Computed values

According to DFT-LDA, a (010)-oriented Li3OsO4 surface (C2/m) (7.2 Å film) (remark: not the ground state) has an average DOS within approximately ±0.2 eV of the Fermi level of 0.283 states/eV per atom, a spin polarization near the Fermi level of -19.28 % and a largest local spin magnetic moment μ_spin of 1.497 μB.

According to mBEEF, V_Se^0 (site 3 of 3) in Hf2Sn2S5Se3 (Pm) (24-atom cell, from the pure elements) (remark: doubtful: it includes the strain energy of another functional's geometry) has a defect formation enthalpy ΔHf of 3.58 eV.

According to PBEsol+DMFT, Sb_Al in nickel aluminum oxide (I41/amd) (1 in 8) has a largest long-lived d-shell local moment in the paramagnetic state of 1.932 μB and a largest unscreened (instantaneous) d-shell local moment of 1.955 μB.

According to PBEsol+DMFT, V_Ba^0 (site 1 of 2) in Ba3RuCu2O9 (P-3m1) (30-atom cell) has a largest long-lived d-shell local moment in the paramagnetic state of 0.435 μB and a largest unscreened (instantaneous) d-shell local moment of 1.749 μB.

According to PET-MAD-S 1.6 (machine-learned potential), Al2Ga2NPAs2 (C2) has a bulk modulus K of 90 GPa.

At the r²SCAN level, V_Ca^0 in Ca2NbN3 (Cmc21) (36-atom cell) shows an average outward displacement of the defect's nearest neighbors of 0.179 Å and a largest atomic shift in the host crystal of 0.254 Å.

At the GGA-PBEsol level, a (100)-oriented indium tantalate surface (Cmmm) (6.8 Å film) shows an ionization energy of 7.32 eV.

According to HISS, Sn_Hf^0 (6-fold site) in Hf3SnN2 (P63/mmc) (36-atom cell) has an average DOS within approximately ±0.4 eV of the Fermi level of 0.210 states/eV per atom.

At the HSE level, a (010)-oriented BaLa5Sb6 surface (C2/m) (20.8 Å film) shows a theoretical E_gap of 0.00 eV.

At the r²SCAN level, Zr2TiRe8Al (P3m1) shows a ΔHf of -0.29 eV per atom.

According to GGA-PBEsol, a (001)-oriented RhAsTe surface (P213) (12.3 Å film) has an ionization energy of 4.80 eV.

According to r²SCAN, Zr4Zn2S (C2/m) has a cell volume per atom of 19.4 A^3/atom.